First-principles data

1. SrLa3Ni8 (R3m): r2SCAN electrons per atom (filled shells, La 5d) 2.7, band centre from the Fermi level (filled shells, La 5d) -2.68 eV, electrons per atom (filled shells, La 4f) 0.3, band centre from the Fermi level (filled shells, La 4f) -1.85 eV, electrons per atom (filled shells, Ni 3d) 8.9, band centre from the Fermi level (filled shells, Ni 3d) -1.80 eV
2. hexagonal Ga3 Te3 Y10 (P-62m): r2SCAN electrons per atom (filled shells, Te 5s) 1.6, band centre from the Fermi level (filled shells, Te 5s) -12.86 eV, electrons per atom (filled shells, Te 5p) 4.3, band centre from the Fermi level (filled shells, Te 5p) -4.67 eV
3. monoclinic double perovskite Sr<sub>2</sub>CrSbO<sub>6</sub> (C2/m): r2SCAN+U electrons per atom (filled shells, Cr 3d) 4.1, band centre from the valence band top (filled shells, Cr 3d) -2.30 eV, electrons per atom (filled shells, Sb 5s) 0.6, band centre from the valence band top (filled shells, Sb 5s) -8.68 eV, electrons per atom (filled shells, Sb 5p) 1.0, band centre from the valence band top (filled shells, Sb 5p) -5.49 eV
4. hexagonal Cu1 Gd1 Pb1 (P6<sub>3</sub>/mmc): r2SCAN electrons per atom (filled shells, Pb 6s) 1.5, band centre from the Fermi level (filled shells, Pb 6s) -9.25 eV, electrons per atom (filled shells, Pb 6p) 3.3, band centre from the Fermi level (filled shells, Pb 6p) -2.39 eV
5. CaYbNBr (R3m): r2SCAN electrons per atom (filled shells, Yb 5d) 1.2, band centre from the valence band top (filled shells, Yb 5d) -3.95 eV, electrons per atom (filled shells, Yb 4f) 13.8, band centre from the valence band top (filled shells, Yb 4f) -0.12 eV, electrons per atom (filled shells, N 2p) 4.5, band centre from the valence band top (filled shells, N 2p) -3.23 eV
6. tetragonal Al1 Au1 Y2 (P4/mmm): r2SCAN electrons per atom (filled shells, Y 4d) 2.1, band centre from the Fermi level (filled shells, Y 4d) -2.40 eV, electrons per atom (filled shells, Au 5d) 9.6, band centre from the Fermi level (filled shells, Au 5d) -4.96 eV, electrons per atom (filled shells, Al 3p) 2.4, band centre from the Fermi level (filled shells, Al 3p) -2.05 eV
7. monoclinic C<sub>14</sub>H<sub>12</sub>O<sub>10</sub>Pb<sub>2</sub>S<sub>2</sub> (P2<sub>1</sub>/c): r2SCAN+rVV10 electrons per atom (filled shells, Pb 6s) 1.9, band centre from the valence band top (filled shells, Pb 6s) -5.05 eV, electrons per atom (filled shells, Pb 6p) 0.8, band centre from the valence band top (filled shells, Pb 6p) -4.20 eV, electrons per atom (filled shells, H 1s) 0.7, band centre from the valence band top (filled shells, H 1s) -5.09 eV
8. monoclinic P2 Pd1 S6 (C2): r2SCAN+rVV10 electrons per atom (filled shells, Pd 4d) 8.6, band centre from the valence band top (filled shells, Pd 4d) -3.81 eV, electrons per atom (filled shells, P 3p) 2.9, electrons per atom (filled shells, S 3p) 4.4, band centre from the valence band top (filled shells, S 3p) -2.71 eV
9. tetragonal As1 Pd2 Sc5 (I4/mcm): r2SCAN electrons per atom (filled shells, Sc 3d) 1.8, band centre from the Fermi level (filled shells, Sc 3d) -1.71 eV, electrons per atom (filled shells, Pd 4d) 9.3, band centre from the Fermi level (filled shells, Pd 4d) -3.84 eV, electrons per atom (filled shells, As 4s) 1.6, band centre from the Fermi level (filled shells, As 4s) -11.46 eV
10. tetragonal As2 Cu1 La2 O2 Pd1 (P-4m2): r2SCAN electrons per atom (filled shells, O 2p) 4.7, band centre from the Fermi level (filled shells, O 2p) -3.84 eV
11. orthorhombic Fe13 Ni3 (Amm2): r2SCAN electrons per atom (filled shells, Fe 3d) 6.7, band centre from the Fermi level (filled shells, Fe 3d) -2.70 eV, electrons per atom (filled shells, Ni 3d) 8.7, band centre from the Fermi level (filled shells, Ni 3d) -2.85 eV
12. hexagonal Al1 Ga3 Sc5 (P6<sub>3</sub>/mcm): r2SCAN electrons per atom (filled shells, Sc 3d) 1.9, band centre from the Fermi level (filled shells, Sc 3d) -1.55 eV, electrons per atom (filled shells, Ga 4s) 1.3, band centre from the Fermi level (filled shells, Ga 4s) -6.40 eV, electrons per atom (filled shells, Ga 4p) 2.6, band centre from the Fermi level (filled shells, Ga 4p) -1.99 eV
13. triclinic Al1 Au5 Zn5 (P-1): r2SCAN electrons per atom (filled shells, Au 5d) 9.7, band centre from the Fermi level (filled shells, Au 5d) -5.18 eV, electrons per atom (filled shells, Zn 3d) 10, band centre from the Fermi level (filled shells, Zn 3d) -7.83 eV, electrons per atom (filled shells, Al 3p) 3.0, band centre from the Fermi level (filled shells, Al 3p) -4.21 eV
14. LaPdAl (Pbcm): r2SCAN electrons per atom (filled shells, La 5d) 2.2, band centre from the Fermi level (filled shells, La 5d) -2.04 eV, electrons per atom (filled shells, La 4f) 0.2, band centre from the Fermi level (filled shells, La 4f) -1.82 eV, electrons per atom (filled shells, Pd 4d) 9.2, band centre from the Fermi level (filled shells, Pd 4d) -3.58 eV
15. triclinic Cl4 Re1 Tl1 (P-1): r2SCAN+rVV10 electrons per atom (filled shells, Tl 6s) 1.9, band centre from the valence band top (filled shells, Tl 6s) -4.04 eV, electrons per atom (filled shells, Tl 6p) 0.8, electrons per atom (filled shells, Re 5d) 5.2, band centre from the valence band top (filled shells, Re 5d) -3.35 eV, electrons per atom (filled shells, Cl 3p) 5.3
16. monoclinic As4 Ni2 Pd2 Ti1 Zr2 (Pm): r2SCAN electrons per atom (filled shells, Zr 4d) 3.1, band centre from the Fermi level (filled shells, Zr 4d) -3.02 eV, electrons per atom (filled shells, Ti 3d) 3.0, band centre from the Fermi level (filled shells, Ti 3d) -2.30 eV, electrons per atom (filled shells, Ni 3d) 8.9, band centre from the Fermi level (filled shells, Ni 3d) -2.13 eV
17. orthorhombic Fr1 S4 V2 (Pnnm): r2SCAN electrons per atom (filled shells, V 3d) 3.8, band centre from the valence band top (filled shells, V 3d) -2.39 eV, electrons per atom (filled shells, S 3p) 4.6, band centre from the valence band top (filled shells, S 3p) -3.41 eV
18. orthorhombic B3 Ca4 K1 O9 (Ama2): r2SCAN electrons per atom (filled shells, K 3p) 5.9, band centre from the valence band top (filled shells, K 3p) -12.27 eV, electrons per atom (filled shells, B 2p) 1.0, band centre from the valence band top (filled shells, B 2p) -4.08 eV, electrons per atom (filled shells, O 2p) 5.1, band centre from the valence band top (filled shells, O 2p) -2.42 eV
19. orthorhombic Ag1 Au2 Mg8 (Immm): r2SCAN electrons per atom (filled shells, Ag 4d) 9.9, band centre from the Fermi level (filled shells, Ag 4d) -5.35 eV, electrons per atom (filled shells, Au 5d) 9.8, band centre from the Fermi level (filled shells, Au 5d) -5.24 eV
20. monoclinic Al7 Ga1 N8 (Cm): r2SCAN electrons per atom (filled shells, Ga 4s) 0.7, band centre from the valence band top (filled shells, Ga 4s) -6.90 eV, electrons per atom (filled shells, Ga 4p) 1.0, band centre from the valence band top (filled shells, Ga 4p) -2.88 eV, electrons per atom (filled shells, Al 3p) 0.8, band centre from the valence band top (filled shells, Al 3p) -3.02 eV
21. orthorhombic Ge1 Te2 Y3 (Immm): r2SCAN+rVV10 electrons per atom (filled shells, Y 4d) 2.1, electrons per atom (filled shells, Ge 4s) 1.4, band centre from the Fermi level (filled shells, Ge 4s) -8.47 eV, electrons per atom (filled shells, Ge 4p) 3.3, band centre from the Fermi level (filled shells, Ge 4p) -2.01 eV, electrons per atom (filled shells, Te 5s) 1.6
22. orthorhombic Ga3 Y3 Zn8 (Immm): r2SCAN electrons per atom (filled shells, Ga 4p) 2.8, band centre from the Fermi level (filled shells, Ga 4p) -3.13 eV
23. tetragonal Mn1 Pd9 Ti2 (P4/mmm): r2SCAN electrons per atom (filled shells, Ti 3d) 2.6, band centre from the Fermi level (filled shells, Ti 3d) -2.54 eV, electrons per atom (filled shells, Mn 3d) 5.4, band centre from the Fermi level (filled shells, Mn 3d) -2.97 eV, electrons per atom (filled shells, Pd 4d) 9.3, band centre from the Fermi level (filled shells, Pd 4d) -2.98 eV
24. tetragonal Cu3 Ti2 (I4/mmm): r2SCAN electrons per atom (filled shells, Ti 3d) 3.0, band centre from the Fermi level (filled shells, Ti 3d) -1.79 eV, electrons per atom (filled shells, Cu 3d) 9.7, band centre from the Fermi level (filled shells, Cu 3d) -3.47 eV
25. triclinic Cu5 Nb1 Pd4 (P-1): r2SCAN electrons per atom (filled shells, Nb 4d) 4.2, band centre from the Fermi level (filled shells, Nb 4d) -3.23 eV, electrons per atom (filled shells, Pd 4d) 9.3, band centre from the Fermi level (filled shells, Pd 4d) -3.41 eV, electrons per atom (filled shells, Cu 3d) 9.7, band centre from the Fermi level (filled shells, Cu 3d) -2.71 eV
26. rhombohedral Ir3 Sn2 Ti2 (R3m): r2SCAN electrons per atom (filled shells, Sn 5p) 2.9, band centre from the Fermi level (filled shells, Sn 5p) -4.67 eV
27. RbLaSeS (R3m): r2SCAN+rVV10 electrons per atom (filled shells, Rb 4p) 6.0, band centre from the valence band top (filled shells, Rb 4p) -9.96 eV, electrons per atom (filled shells, La 5d) 1.7, electrons per atom (filled shells, La 4f) 0.2, band centre from the valence band top (filled shells, La 4f) -0.61 eV, electrons per atom (filled shells, Se 4p) 4.9
28. trigonal Fe3 Mn2 V4 (P-3m1): r2SCAN electrons per atom (filled shells, V 3d) 3.9, band centre from the Fermi level (filled shells, V 3d) -2.29 eV, electrons per atom (filled shells, Mn 3d) 5.8, band centre from the Fermi level (filled shells, Mn 3d) -2.69 eV, electrons per atom (filled shells, Fe 3d) 6.7, band centre from the Fermi level (filled shells, Fe 3d) -3.06 eV
29. tetragonal As1 Fe1 N1 Th1 (P4/nmm): r2SCAN electrons per atom (filled shells, Th 6d) 1.9, band centre from the valence band top (filled shells, Th 6d) -3.47 eV, electrons per atom (filled shells, Th 5f) 0.7, band centre from the valence band top (filled shells, Th 5f) -2.23 eV, electrons per atom (filled shells, Fe 3d) 6.7, band centre from the valence band top (filled shells, Fe 3d) -2.92 eV
30. orthorhombic O5 Rb1 Ru1 Sr2 (Immm): r2SCAN electrons per atom (filled shells, Rb 4p) 6.0, band centre from the valence band top (filled shells, Rb 4p) -9.76 eV, electrons per atom (filled shells, Ru 4d) 5.6, band centre from the valence band top (filled shells, Ru 4d) -3.95 eV, electrons per atom (filled shells, O 2p) 5.1, band centre from the valence band top (filled shells, O 2p) -2.18 eV
31. hexagonal Al1 C2 Hf4 Zn1 (P-6m2): r2SCAN electrons per atom (filled shells, Hf 5d) 3.0, band centre from the Fermi level (filled shells, Hf 5d) -2.55 eV, electrons per atom (filled shells, Zn 3d) 9.9, band centre from the Fermi level (filled shells, Zn 3d) -6.81 eV, electrons per atom (filled shells, Al 3p) 2.3, band centre from the Fermi level (filled shells, Al 3p) -2.23 eV
32. orthorhombic Li2 S2 Se1 Si1 (Cmc2<sub>1</sub>): r2SCAN electrons per atom (filled shells, Si 3p) 2.2, electrons per atom (filled shells, Se 4p) 4.6, band centre from the valence band top (filled shells, Se 4p) -2.06 eV, electrons per atom (filled shells, S 3p) 5.0, band centre from the valence band top (filled shells, S 3p) -1.57 eV